Computed values

optB88-vdW//rev-vdW-DF2 predicts that OH on Rh(211) in the presence of preadsorbed EtCp (1.7 ligands/nm²) (1.78 nm² cell) (remark: the same calculation in rev-vdW-DF2 missed its lab check on clean surfaces) has a ΔE_f [H2O(g)/H2(g) reference] of -0.62 eV.